Q: What does r2SCAN give for tetragonal Ti₂SiGeO₈ (I4̄m2)?
A: The Debye temperature derived from elastic moduli is 706.1 K.

Task: estimate the PBEsol result for rhombohedral Mg₄STe₃ (R3m).
Answer: Debye temperature derived from elastic moduli 202.9 K

Q: What does PBEsol give for CaTaNO2 (P4/mmm)?
A: The Debye temperature derived from elastic moduli is 592.6 K.

Task: estimate the r2SCAN result for trigonal BaAl₂Hf₂O₈ (P3̄) (lattice fixed to that of BaAl₂Ti₂O₈).
Answer: Debye temperature derived from elastic moduli 254.7 K

Task: estimate the PBEsol result for monoclinic NiCu₂Sn₄ (C2/m).
Answer: Debye temperature derived from elastic moduli 274.2 K

Q: What does PBEsol give for monoclinic Ag₃Cd₂BiO₆ (C2/m)?
A: The Debye temperature derived from elastic moduli is 227.3 K.

Q: What does PET-OMat-S (machine-learned potential) give for tetragonal HfPtMn (I4mm)?
A: The Debye temperature derived from elastic moduli is 246.0 K.

Q: What does r2SCAN give for TaAg5 (C2/m)?
A: The Debye temperature derived from elastic moduli is 239.5 K.